Simulation summary

Calculations on a free-standing HfO₂ slab (parent phase: polar orthorhombic Pca21, orientation: (110), cation layers: 8) (polar axis: c, adsorbate: O as peroxide, atoms added per face per cell: 3, cell area: 36 Å²) with r2SCAN+rVV10 (remark: not checked against measurements; rough) yield a singlet-to-triplet excitation energy of 3.4 eV.
With r2SCAN+rVV10, we obtain for a free-standing Hf₀.₅Zr₀.₅O₂ slab (parent phase: tetragonal P42/nmc, orientation: (101), cation layers: 3) (indexed with a = 3.6 Å, b = 3.6 Å, c = 5.2 Å, alternating Hf/Zr layers, no adsorbates) (remark: not checked against measurements; only metastable; rough) a singlet-to-triplet excitation energy of 4.6 eV.
Calculations on a freestanding Ga₂O₃ membrane with (010) faces and 5 cation layers, taken from the β polymorph (C2/m) (12.2 x 3.0 x 5.8 Å reference cell for hkl, uncovered surfaces) with r2SCAN+rVV10 (remark: not checked against measurements; only metastable; rough) yield a singlet-to-triplet excitation energy of 3.0 eV.
With r2SCAN+rVV10, we obtain for a freestanding (010)-oriented monoclinic ZrO₂ (P21/c) thin film with a thickness of 6 cation layers (added O coverage of 2 per 27 Å² on each face, bound as peroxide) (remark: not checked against measurements; rough) a singlet-to-triplet excitation energy of 4.1 eV.